r²SCAN run on Ba3Al3Si2 (Cmcm, No. 63) finished: stiffness matrix element C44 = 31.1 GPa, stiffness matrix element C55 = 39.8 GPa, stiffness matrix element C66 = 26.4 GPa